First-principles data

compound  symmetry  system  method  remark  result
GaMo2C MAX phase  P63/mmc, No. 194  under uniaxial strain of +1.5% in the [11-20] direction, other dimensions fixed  TM  doubtful: the cell isn't fully relaxed  density of states within about 0.2 eV of the Fermi level 0.581 states/eV per atom; energy relative to the unstrained cell 3.503 meV/atom; uniaxial stress, positive in tension 4.800 GPa
cubic RhIrW6  Pm-3, No. 200  -  MGGAC  -  density of states within about 0.2 eV of the Fermi level 0.948 states/eV per atom
tetragonal Ni2Rh4Ti2B  I4/mmm, No. 139  uniaxially strained by +1% along [110]  HSE06 hybrid DFT  -  density of states within about 0.2 eV of the Fermi level 0.483 states/eV per atom; energy relative to the unstrained cell 0.769 meV/atom; uniaxial stress, positive in tension 1.999 GPa
orthorhombic ZnCuRuMg  Pmmm, No. 47  (001) in-plane biaxial strain of +2.4%  WC  -  density of states within about 0.2 eV of the Fermi level 0.469 states/eV per atom; mean Fermi velocity 4.051 10⁵ m/s; energy relative to the unstrained cell 11.49 meV/atom; mean in-plane stress, positive in tension 5.376 GPa